Simulation summary

Mn2Ir4P [I4/mmm] / r2SCAN / signed spin polarisation of the current (majority +, minority −): 0.0 % / smallest principal plasma frequency: 2.30 eV / maximum plasma frequency over all directions: 4.47 eV / resistivity × mean free path (ρλ): 13.8 10⁻¹⁶ Ω m² / ρ0λ along the optimal transport axis: 11.0 10⁻¹⁶ Ω m² / highest ρλ among the transport axes: 28.9 10⁻¹⁶ Ω m²
Nb4NiSi [P4/mcc] / r2SCAN / signed spin polarisation of the current (majority +, minority −): 0.0 % / smallest principal plasma frequency: 2.22 eV / maximum plasma frequency over all directions: 3.38 eV / resistivity × mean free path (ρλ): 16.5 10⁻¹⁶ Ω m² / ρ0λ along the optimal transport axis: 10.7 10⁻¹⁶ Ω m² / highest ρλ among the transport axes: 22.5 10⁻¹⁶ Ω m²
NaAu5Cd4 intermetallic [P4/mmm] / r²SCAN+rVV10 / signed spin polarisation of the current (majority +, minority −): 0.0 % / difference between the maximum and minimum plasma frequencies: 2.66 eV
PdHf2Se6 [C2/m] / r²SCAN+rVV10 / signed spin polarisation of the current (majority +, minority −): 0.0 % / r.m.s. velocity on the Fermi surface: 3.32 10⁵ m/s / smallest principal plasma frequency: 0.47 eV / resistivity × mean free path (ρλ): 35.1 10⁻¹⁶ Ω m² / ρ0λ along the optimal transport axis: 17.5 10⁻¹⁶ Ω m² / highest ρλ among the transport axes: 435.6 10⁻¹⁶ Ω m²
LiBaGe2 (lithium barium germanide) [Pnma] / r²SCAN+rVV10 / signed spin polarisation of the current (majority +, minority −): 0.0 % / r.m.s. velocity on the Fermi surface: 6.16 10⁵ m/s / smallest principal plasma frequency: 0.90 eV / resistivity × mean free path (ρλ): 38.1 10⁻¹⁶ Ω m² / ρ0λ along the optimal transport axis: 23.9 10⁻¹⁶ Ω m² / highest ρλ among the transport axes: 321.9 10⁻¹⁶ Ω m²
PdIn2 [I4/mcm] / r²SCAN+rVV10 / signed spin polarisation of the current (majority +, minority −): 0.0 % / r.m.s. velocity on the Fermi surface: 9.48 10⁵ m/s / smallest principal plasma frequency: 5.86 eV / resistivity × mean free path (ρλ): 11.3 10⁻¹⁶ Ω m² / ρ0λ along the optimal transport axis: 10.6 10⁻¹⁶ Ω m² / highest ρλ among the transport axes: 13.0 10⁻¹⁶ Ω m²
PaPtP (protactinium platinum phosphide) [P6_3/mmc] / r2SCAN / signed spin polarisation of the current (majority +, minority −): 0.0 % / smallest principal plasma frequency: 1.01 eV / maximum plasma frequency over all directions: 2.61 eV / resistivity × mean free path (ρλ): 35.6 10⁻¹⁶ Ω m² / ρ0λ along the optimal transport axis: 17.0 10⁻¹⁶ Ω m² / highest ρλ among the transport axes: 78.5 10⁻¹⁶ Ω m²
KCu6S2 (potassium copper sulfide) [I4/mmm] / r²SCAN+rVV10 / signed spin polarisation of the current (majority +, minority −): 0.0 % / r.m.s. velocity on the Fermi surface: 6.16 10⁵ m/s / smallest principal plasma frequency: 0.89 eV / resistivity × mean free path (ρλ): 33.3 10⁻¹⁶ Ω m² / ρ0λ along the optimal transport axis: 23.1 10⁻¹⁶ Ω m² / highest ρλ among the transport axes: 294.4 10⁻¹⁶ Ω m²